Cu2ZnGeTe4 (space group I-42m), temperature: 300, bands: hse06, doping: 20 by r2SCAN's bands fitted to HSE06's (with spin-orbit coupling) -> band gap of the bands used, in HSE06 with spin-orbit coupling, negative for an overlap 0.20 eV
Mo2Si (space group I4/mcm), (001) surface by r2SCAN -> surface energy 2.92 J/m²
scandium aluminum phosphide (Sc4AlP5) (space group I4/m) by r2SCAN -> bulk modulus 102 GPa
Th2Ta2ON4S2 (space group I4/mmm) by r2SCAN -> density 8.59 g/cm³, energy above competing phases 23 meV/atom, cohesive energy 7.13 eV/atom
NaSnS2 (space group Fd-3m) by r2SCAN+rVV10 -> volume 21.5 Å³ per atom
wurtzite aluminum antimonide (space group P6_3mc), temperature: 300, bands: hse06, carriers: holes, doping: 19 by AMSET (r2SCAN's bands fitted to HSE06's, with spin-orbit coupling) -> mobility of holes at 300 K by AMSET 628 cm²/(V s), mobility of holes at 300 K by AMSET along the second-best axis 818 cm²/(V s), share of polar phonons in the pure crystal's scattering of holes at 300 K 88 %, rate at which polar phonons scatter holes in the pure crystal at 300 K 6.9 per ps, mobility with 10¹⁹ holes per cm³ at 300 K by AMSET 174 cm²/(V s), conductivity with 10¹⁹ holes per cm³ at 300 K by AMSET 279 S/cm [experiment: AlSb (F-43m): hole mobility 0.042 m²/(V s) (300 K, pure)]
SrTaN2 (space group R-3m) by r2SCAN -> formation energy -1.21 eV per atom
PtPo7O16 (space group C2/c) by r2SCAN -> net magnetic moment 0.00 μB per atom